{"formula": "a-InGaZnO4 (low density, 5.24 g/cc)", "case": "Ga atom (neighbours O at 1.83, 1.83 and 1.84 Å; nearest metal Zn at 2.89 Å; 1.68 Å from the defect) with the most spin in its sphere at an O vacancy with one H 2.5 Å away (charge 0; as H on metal; the missing O was bonded to 1 Ga and 2 Zn; the metals nearest to the vacant site are Ga at 1.7 Å, Zn at 1.8 Å, Zn at 2.2 Å, Ga at 3.5 Å and Zn at 3.6 Å)", "xc": "HSE06 on r2SCAN geometries", "remark": "not checked against measurements; a learned potential made the glass; this method's Ga and In couplings were 30 to 70% too small in two measured radicals; the isotropic part lacks core polarization; this form is never the stable one in HSE06", "isotropic component of the ⁶⁹Ga hyperfine coupling tensor [MHz]": 1067, "smallest-magnitude ⁶⁹Ga A-tensor principal value [MHz]": 1006, "⁶⁹Ga HFC tensor principal value of intermediate magnitude [MHz]": 1006, "⁶⁹Ga hyperfine principal value (largest in magnitude) [MHz]": 1189}
{"formula": "argutite (GeO2)", "case": "substitutional Pt on the Ge site, charge +1, spin 1/2, about D2h symmetry, nucleus: O with 3 Ge at 1.88 to 1.90 Å, 3.92 Å from the atom with the most spin, mean of 8 alike", "xc": "r2SCAN on HSE06 geometries", "remark": "in a test radical the isotropic part was over 25% off the all-electron value", "¹⁷O A_iso [MHz]": -0.68, "anisotropic ¹⁷O hyperfine coupling constant b (A∥ = a + 2b) [MHz]": -1.25}
{"formula": "theta-Al2O3", "case": "substitutional N on the O site next to substitutional F on the O site, charge -1, spin 1/2, on the O site with 3 Al at a mean 1.83 Å and the O site with 4 Al at a mean 1.93 Å, about C1 symmetry, nucleus: O with 3 Al at 1.77 to 1.79 Å, 1.77 Å from the atom with the most spin", "xc": "HSE06", "remark": "this charge is never the stable one", "¹⁷O A_iso [MHz]": -163, "anisotropic ¹⁷O hyperfine coupling constant b (A∥ = a + 2b) [MHz]": -11.5, "eQV_zz/h at the ¹⁷O nucleus [MHz]": 2.86, "asymmetry parameter of the electric-field-gradient (EFG) tensor": 0.36, "spin density integrated over the atom's Voronoi cell [electrons]": 0.087, "l = 0 projected spin population in the atom's PAW sphere [electrons]": 0.017}
{"formula": "vdW bilayer of In2S3 with α-In2Se3-type layers stacked AcBbA BcCaB and their four-coordinate sides in contact", "case": "at +2% biaxial strain, sites lettered from the bottom, anions in capitals", "xc": "HSE06 on r2SCAN+rVV10 geometries", "remark": "not checked against measurements; a layer's own planes slip at some shifts, so it may keep its form only by symmetry", "⟨φ⟩_top − ⟨φ⟩_bottom (layer averages of the electrostatic potential at the atoms) [mV]": 41.1}